Calculated properties

compound; system; functional; remark; result
bare Cu(111) surface; ordered monolayer of the alkyne C20H38 (R-C≡CH → RCC* + ½ H2, R = octadecyl), molecules packed at 5.21 per nm², 2 to a cell; rev-vdW-DF2; not checked against measurements; "grafting energy per molecule from the vapour onto the ungrafted surface (favourable when negative) -2.12 eV; ΔE_rxn per unit area (vs uncoated surface + gas, negative if exothermic) -11.1 eV/nm²; work function of the bare surface 5.07 eV"
bare Ru(0001) surface; ordered monolayer of the thiol C12H26S (R-SH → RS* + ½ H2, R = dodecyl), molecules packed at 4.54 per nm², 2 to a cell; rev-vdW-DF2; not checked against measurements; "grafting energy per molecule from the vapour onto the ungrafted surface (favourable when negative) -3.13 eV; ΔE_rxn per unit area (vs uncoated surface + gas, negative if exothermic) -14.2 eV/nm²; work function of the bare surface 5.34 eV"
clean monoclinic HfO2(-111); ordered monolayer of the alcohol C12H26O (R-OH → RO* + H*, R = dodecyl, H* on a surface anion), molecules packed at 4.58 per nm², 2 to a cell; rev-vdW-DF2; "not checked against measurements; protons moved, so the layer isn't quite the equation's product"; "grafting energy per molecule from the vapour onto the ungrafted surface (favourable when negative) -2.29 eV; ΔE_rxn per unit area (vs uncoated surface + gas, negative if exothermic) -10.5 eV/nm²"
clean α-Al2O3(0001) surface; ordered monolayer of C6H6O (R-OH → RO* + H*, R = phenyl, H* on a surface anion), molecules packed at 2.56 per nm², 1 to a cell; optB88-vdW on rev-vdW-DF2 geometries; not checked against measurements; grafting energy per molecule from the vapour onto the ungrafted surface (favourable when negative) -2.43 eV
bare Mo(110) surface; ordered monolayer of the sulfonic acid C18H38O3S (R-SO3H → RSO3* + ½ H2, R = octadecyl), molecules packed at 4.77 per nm², 1 to a cell; r2SCAN+rVV10 on rev-vdW-DF2 geometries; not checked against measurements; "grafting energy per molecule from the vapour onto the ungrafted surface (favourable when negative) -4.25 eV; work function of the bare surface 4.76 eV"
bare anatase TiO2(101); ordered monolayer of the sulfonic acid C6H6O3S (R-SO3H → RSO3* + H*, R = phenyl, H* on a surface anion), 2.58 molecules per nm², 1 per cell; rev-vdW-DF2; not checked against measurements; "grafting energy per molecule from the vapour onto the ungrafted surface (favourable when negative) -1.97 eV; ΔE_rxn per unit area (vs uncoated surface + gas, negative if exothermic) -5.1 eV/nm²"
bare W(110) surface; ordered monolayer of the phosphonic acid C10H6F17O3P (R-PO(OH)2 → RPO3H* + ½ H2, R = 1H,1H,2H,2H-perfluorodecyl), molecules packed at 3.54 per nm², 1 to a cell; BEEF-vdW on rev-vdW-DF2 geometries; not checked against measurements; "grafting energy per molecule from the vapour onto the ungrafted surface (favourable when negative) -3.13 eV; work function of the bare surface 5.05 eV"